DFT results

With r2SCAN+rVV10, we obtain for MoN5Zr3 (#2) a mean atomic volume of 11.6 Å3/atom.

With r2SCAN+rVV10, we obtain for NbSb2Ta (#12) a mean atomic volume of 21.2 Å3/atom.

Calculations on Al2C (#148) with r²SCAN yield an enthalpy of formation of -0.12 eV per atom.

Calculations on BOV3 (#63) with r²SCAN yield a calculated density of 6.03 g cm⁻³, an energy above the convex hull of competing phases of 113 meV/atom, a cohesion energy of 5.81 eV per atom and a DOS(EF) of 0.52 per eV per atom.